Simulation summary

monoclinic ordered Mg0.125Cd0.5Zn0.375O in Pm, uniaxial [001] strain of +2.4%, laterally clamped by GGA-PBEsol → E_strain 3.690 meV atom⁻¹, uniaxial stress (tension positive) 3.790 GPa
tetragonal W2Al in P4_2/mnm, (110) in-plane biaxial strain of +1%, no out-of-plane cell relaxation by EAM (force field) → E_strain 6.004 meV atom⁻¹, half-trace of the in-plane stress tensor (compression negative) 5.779 GPa